Simulation summary

r2SCAN+rVV10//rev-vdW-DF2 gives H2* + Br* → HBr* + H* on the silicon-terminated (110) surface of Mo5Si3 (remark: the same calculation in rev-vdW-DF2 missed its lab check; DFT didn't follow the whole path) an activation barrier from reactants adsorbed at infinite separation of 1.53 eV. ωB97M-V/SMD//B3LYP-D4 gives IM2 in aqueous F⁻ attack cleaving the Si–N bond of the silicon nitride model cluster Si(NH2)2(OH)–NHSiH3 (2 further explicit waters, etchant at 1 mol/L, associative path; at this point: adduct) a Wiberg bond order between the central Si and the leaving N of 0.33, a central Si atomic charge (IAO) of 1.81 e, a leaving-nitrogen IAO charge of -0.97 e and a Wiberg bond index (WBI) for the new Si-F bond of 0.49. HISS predicts that C on O's site next to interstitial H in α-Al2O3 (R-3c) (net spin 1 μB at charge -2 and 0 μB at charge -3) (remark: one charge is never the lowest (negative U); the pair isn't bound at some charges) has a generalised configuration coordinate offset ΔQ between the -2 and -3 charge states of 2.80 amu^½ Å and a largest shift in atomic position between the relaxed -2 and -3 charge states of 0.32 angstrom. r2SCAN gives an O atom (bonded to 3 Ga; 3.80 Å from the defect) at interstitial H (charge -1; as a hydroxyl; nearest metals Zn at 2.3 Å, Ga at 2.4 Å, Zn at 2.9 Å, Ga at 2.9 Å and Ga at 3.1 Å) in a-Ga-Zn-O (cation ratio Ga:Zn = 2:1) (remark: not checked against measurements; a learned potential made the glass; metals trap two of the electrons; includes a lasting rearrangement of the glass; without the cell's charged background, about 0.2 eV higher per unit of positive charge; with the core hole its sign may differ) an initial-state chemical shift of the O 1s binding energy from its mean in the defect-free film of 0.46 eV and a defect-induced initial-state shift in the O 1s binding energy of the same atom of -0.46 eV. vdW-DF2 gives Si2Cl6 adsorbed on bare Cu(100) (coverage 0.99 per nm², intact) (remark: the same calculation in r2SCAN+rVV10 missed its lab check; at best metastable, as a reacted form is lower in r2SCAN+rVV10) a binding energy to the surface (negative if bound) of -0.48 eV. B3LYP-D4/C-PCM with no outer waters predicts that the aqueous [Ce(C3H2O4)2(OH)(H2O)2]²⁻ ion (distorted pentagonal bipyramidal, doublet, ligand bound by 4 carboxyl O; ligand, in any protonation state: malonate) has a shortest Ce–ligand bond distance among the carboxyl O donors of 2.456 angstrom, a longest bond distance between Ce and a carboxyl O of the ligand of 2.511 angstrom, a Ce–OH bond length of 2.234 angstrom, a shortest Ce–O(aqua) bond length of 2.647 angstrom and a longest Ce–O(aqua) distance of 2.712 angstrom. transition-state theory on RPBE//r2SCAN+rVV10 predicts that the etch step *OH + *OH → *O + H2O(g) (H2O forming from OH and a neighbouring OH; once the site has reacted with 2 HCl) on bare r-TiO2(110) (r = rutile) (in-plane supercell area: 1.15 nm2) (remark: not checked against measurements; sensitive to the slab's thickness; the initial surface may have a lower form) has a log10 of the rate coefficient for barrier crossing in s⁻¹ at 25 °C of -5.0, a log10 of the rate coefficient for barrier crossing in s⁻¹ at 250 °C of 2.8 and a log10 of the rate coefficient for barrier crossing in s⁻¹ at 600 °C of 6.9. LAK on r2SCAN geometries predicts that an O atom (bonded to 2 In and 2 Zn; 3.64 Å from the defect) at interstitial H (charge +1; as a hydroxyl; nearest metals Zn at 2.4 Å, Zn at 2.6 Å, Zn at 2.8 Å, Ga at 2.9 Å and In at 3.0 Å) in a-InGaZnO (In:Ga:Zn = 1:1:2) (remark: such values missed their lab check; a learned potential made the glass; includes a lasting rearrangement of the glass) has a NQCC C_Q for ¹⁷O of 2.44 MHz. optB88-vdW//rev-vdW-DF2 predicts that SiH4* dissociation to SiH3* + H* over Si-precovered, Si-terminated Mo3Si(110) (17.7 adatoms/nm²) (periodic surface cell of 1.35 square nanometres) (remark: the same calculation in rev-vdW-DF2 missed its lab check on clean surfaces' barriers; the surface itself rearranges; the layer rearranges into a lower form than its reference; the saddle has no imaginary mode on a rigid slab; the search may have missed a lower arrangement of the layer) has an E_a of the reverse step, with the products adsorbed apart as the reference of 1.33 eV. B3LYP-D4/C-PCM gives the intermediate in the aqueous oxidation of the Si-Si bond of Si(OH)2-Si on an edge of a ten-atom cage cut from silicon and capped with H, as on a (100) face (a cluster model of silicon) by H2O2 with HF (3 further explicit waters, etchant at 1 mol/L, its parts already together, multistep oxidation; at this point: adduct) a r(Si–Si_leaving) of 2.384 angstrom. r2SCAN with HSE06 band edges + a polaron self-interaction correction predicts that strontium replacing boron (Sr_B) in Al7BN8 (Cm, no. 8) (ordered alloy) (remark: this method missed its lab check on levels) has a ZPL energy for electron capture by the 0 charge state of 4.00 eV, a Franck–Condon relaxation energy on electron trapping by the 0 charge state of 0.73 eV, an avg. phonon energy (e⁻ capture at q = 0) of 81 meV, a lower bound on the Huang–Rhys factor S for electron capture in charge state 0 of 9.0, a classical barrier for electron capture by multiphonon emission at a center of charge 0 of 3.67 eV and a spectral width of the emission at room temperature (e⁻ capture, initial q = 0) of 0.60 eV. HSE06 predicts that niobium replacing hafnium paired with barium replacing hafnium (Nb_Hf–Ba_Hf) in monoclinic hafnium dioxide (charge -2, spin 1/2, about C1 symmetry, nucleus: Ba with 7 O at 2.37 to 2.59 Å, part of the defect, 3.34 Å from the atom with the most spin) (remark: the isotropic part lacks core polarization) has an isotropic ¹³⁷Ba hyperfine coupling a of -2.48 MHz and an anisotropic ¹³⁷Ba hyperfine parameter b (A∥ = a + 2b) of 0.40 MHz. r2SCAN predicts that an O atom (bonded to 3 Ga and 1 Zn at 1.86 to 2.10 Å) in a-Ga-Zn-O (cation ratio Ga:Zn = 5:1) (melt-quench model no. 8, without defects) (remark: such values missed their lab check; a learned potential made the glass) has a NQCC C_Q for ¹⁷O of -3.46 MHz and an asymmetry η_Q of the quadrupole coupling tensor of 0.24. PBEsol ΔSCF on r2SCAN+rVV10 geometries predicts that a C atom (in C8H17N2Ni; bonded to 3 H and C; 3.1 Å above the adsorbate-free surface's top heavy atom; one of 4 alike) of the adsorbed product of the step O-H* + Ni(iPr-amd)2 → O-Ni(iPr-amd)* + HiPr-amd (iPr-amd = N,N'-diisopropylacetamidinato) on hydroxylated α-cristobalite SiO2(101) (single silanols, 4.9 OH/nm²) (adsorbed at a surface density of 0.61 × 10¹⁴ per cm²) (remark: its lab check passed, but had no case like this; the product may have lower forms) has a C 1s core ionization energy (relative to the vacuum level of the surface with no adsorbate, calibrated using one experimental peak) of 290.71 eV. G0W0@ωB97X-D3(BJ)//ωB97X-D3(BJ) predicts that gaseous Co(CO)2(NO)(thf) (name: dicarbonyl(nitrosyl)(tetrahydrofuran)cobalt) (remark: not checked against measurements; spin-contaminated) has a binding energy of occupied level 7, counted from the highest, with levels of like energy grouped of 11.2 eV, a binding energy of occupied level 8, counted from the highest, with levels of like energy grouped of 11.2 eV, a binding energy of occupied level 9, counted from the highest, with levels of like energy grouped of 12.7 eV, a binding energy of occupied level 10, counted from the highest, with levels of like energy grouped of 12.9 eV, a binding energy of occupied level 11, counted from the highest, with levels of like energy grouped of 13.3 eV and a binding energy of occupied level 12, counted from the highest, with levels of like energy grouped of 13.4 eV. PBEsol on r2SCAN geometries predicts that Fe migration by the interstitial mechanism in Hf (P63/mmc) (remark: the same calculation in r2SCAN missed its lab check) has an E_saddle,max − E_sub of 0.49 eV. HSE06 on r2SCAN geometries gives a Zn atom (bonded to 4 O; 3.73 Å from the defect) at an O vacancy with one H 2.2 Å away (charge -1; as H on metal; the missing O was bonded to 3 Ga; the metals nearest to the vacant site are Ga at 1.6 Å, Ga at 1.6 Å, Ga at 2.5 Å, Ga at 3.2 Å and Ga at 3.3 Å) in a-InGaZnO (In:Ga:Zn = 1:3:2) (remark: such values missed their lab check; a learned potential made the glass; metals trap two of the electrons, and in HSE06 such forms are almost never as stable as charge +1) a ⁶⁷Zn quadrupole coupling constant (C_Q) of -8.2 MHz. r2SCAN gives V_Ga near the Al2SiO5/GaN(0001) interface (depth 3.5 Å in GaN, interface 1 = Ga-polar (0001) GaN meeting Al2SiO5, 4 N nearest neighbours) (remark: one site in one model; the defect moves or rebonds away from this site; includes a wider rearrangement of the stack; not converged with the cell's size; an unsure charge correction; the same calculation in HSE06 missed its lab check) a disproportionation energy U_eff for 2 D^q → D^(q+1) + D^(q−1), q = +3 of 0.72 eV. PBEsol predicts that the band of the bend of OH bonded to two Zn (mixed with the bend of OH bonded to Ga; the higher in wavenumber of 2 such; one mode per cell) at the reacting site before the step O-H* + O-SiH3* → (O)2SiH2* + H2 (earlier: SiH3(NiPr2) binds at O-H and loses NiPr2 as HNiPr2) on amorphous InGaZnO4 with a surface OH density of 6.9 nm⁻² (slab model with a cell area of 1.2 nm²) (remark: not checked against measurements; one small patch, and a learned potential made the glass; rough, from few k-points) has an IR intensity per cell summed over both in-plane directions of 350 km/mol. HSE06 predicts that an aluminum antisite on the nitrogen site (Al_N) in 2H-aluminium nitride (N↑ − N↓ equivalent to 3 μB at q = +1 and 2 μB at q = 0) has a (+1/0) defect level above the top of the valence band of 3.52 eV and a (+1/0) defect level below the bottom of the conduction band of 2.07 eV. r2SCAN with HSE06 band edges gives Rh on Y's site in YAl3N4 (Cm) (an ordered alloy) (remark: a charge may not be stable; the carriers may be the host's own) an upper limit of the stable charge-state range of 3 e. PBEsol gives Ti-substituted Hf0.5Zr0.5O2 with the tetragonal P42/nmc structure and an Ti cation fraction of 12.5% (film constrained in plane to the (111) net of the polar phase, biaxially strained by 0%, own lowest-energy orientation, alloy modeled by one Hf14Zr14Ti4O64 SQS) (remark: the same calculation in r2SCAN+rVV10 missed its lab check; the tetragonal cell is distorted, and is tetragonal only on average) an energy relative to the polar o-phase (Pca2_1) film of 25.0 meV per formula unit. HSE06 ΔSCF on r2SCAN geometries predicts that an O atom (neighbours Ga at 1.88 Å (which has 4 O), In at 2.18 Å (5 O), In at 2.25 Å (4 O), In at 2.34 Å (5 O); 2.6 Å from the defect) at an O vacancy (charge 0; the missing O was bonded to 3 In; nearest metals In at 1.9 Å, In at 2.0 Å, In at 2.6 Å, Ga at 2.7 Å and Ga at 3.2 Å) in a-InGaZnO (In:Ga:Zn = 2:1:3) (remark: not checked against measurements; a learned potential made the glass) has a ΔBE(O 1s) relative to the O mean in the defect-free film of -0.12 eV. r2SCAN+rVV10 gives a C atom (in C2H5Zn; bonded to 2 H, C and Zn) of the adsorbed product of the step O-H* + ZnEt2 → O-ZnEt* + C2H6 on (111) face of TiN with a full O adlayer, one-third H-capped, occupying the positions of the missing next N layer (adsorbed at a surface density of 1.08 × 10¹⁴ per cm²) (remark: an idealized termination; the product may have lower forms) an internuclear distance of the carbon-hydrogen bond of 1.09 angstrom, a d(C–C) of 1.53 angstrom, an internuclear distance of the carbon-zinc bond of 1.93 angstrom and a height h above the top non-H atom of the adsorbate-free slab of 3.1 angstrom. HSE06 on r2SCAN geometries gives Fe on Al's site at the As core of the 30° Shockley partial in AlAs (F-43m) (Burgers vector 1/6⟨112⟩, line along ⟨110⟩, glide plane (111), core structure: glide set, with its core atoms paired along the line, one defect per 16.1 Å of line) (remark: the same calculation in r2SCAN missed its lab check in Si; includes the potential of a charged line, which depends on the cell) an E_b to the dislocation (q = -1, E_b > 0 attractive) of 0.58 eV. DD-PBE0 on HSE06 geometries gives Rh on Sn's site in rutile SnO2 (P42/mnm) (charge 0, spin 1/2, about D2h symmetry, nucleus: Rh with 6 O at 1.97 to 2.01 Å, part of the defect and with the most spin) (remark: transition-metal guests' couplings missed their lab check; the orbital term is left out, and may be large) an isotropic ¹⁰³Rh hyperfine coupling a of 42.3 MHz and an anisotropic ¹⁰³Rh hyperfine constant b (A∥ = a + 2b) of 23.5 MHz. HSE06 gives sodium replacing magnesium paired with gallium replacing magnesium (Na_Mg–Ga_Mg) in magnesia (Fm-3m, no. 225) (charge -1, spin 1/2, about C2v symmetry, nucleus: Na with 6 O at 2.21 to 2.23 Å, part of the defect, 2.89 Å from the atom with the most spin) (remark: this charge is never the stable one) a ²³Na quadrupolar coupling constant C_Q of 0.48 MHz and an integrated spin magnetization in the atom's Voronoi volume of 0.001 electrons. r2SCAN+rVV10 gives nitrogen replacing selenium (N_Se) in ordered GeSe0.75S0.25 (P-1, no. 2) (ordered alloy, Wyckoff position 2i, coordinated by 3 Ge at an average distance of 2.56 Å) a nearest-neighbour distance d_NN of N (neighbour: Ge), charge 0 of 1.87 angstrom, a magnitude of the N displacement from its lattice site for defect charge 0 of 0.50 angstrom, a nearest-neighbour distance d_NN of N (neighbour: Ge), charge -1 of 1.93 angstrom and a magnitude of the N displacement from its lattice site for defect charge -1 of 0.49 angstrom. HSE06 gives C on O's site with added H near the interface of amorphous Al2O3 on β-Ga2O3(-201) (3.4 Å into the β-Ga2O3 from interface 1) (remark: one site in one model) a M_tot (spin) for charge state -1 of 0.00 μB. r2SCAN gives an In atom (bonded to 5 O at 2.05 to 2.23 Å) in a-In-Ga-O (cation ratio In:Ga = 2:1) (melt-quench model no. 6, without defects) (remark: such values missed their lab check, which had only other elements; a learned potential made the glass; the sign means little, as η is near 1) a nuclear quadrupole interaction constant C_Q(¹¹⁵In) of 265 MHz and an asymmetry η_Q of the quadrupole coupling tensor of 0.99. r2SCAN gives hafnium monocarbide (Fm-3m, no. 225) (under uniaxial tension along [110], all other stress components relaxed) a transverse strain along [001] at 15% tensile strain of -2.6 %. r2SCAN predicts that an O atom (bonded to 4 In; 2.93 Å from the defect) at an O vacancy holding one H (charge +1; as H on metal; the missing O was bonded to 2 In, 1 Ga and 1 Zn; nearest metals Ga at 1.8 Å, Zn at 2.3 Å, In at 2.6 Å, In at 2.9 Å and In at 3.1 Å) in amorphous In-Ga-Zn oxide (In:Ga:Zn = 3:1:1) (remark: not checked against measurements; a learned potential made the glass; without the cell's charged background, about 0.2 eV higher per unit of positive charge; with the core hole its sign may differ) has an initial-state chemical shift of the O 1s binding energy from its mean in the defect-free film of 0.67 eV and a defect-induced initial-state shift in the O 1s binding energy of the same atom of 0.17 eV.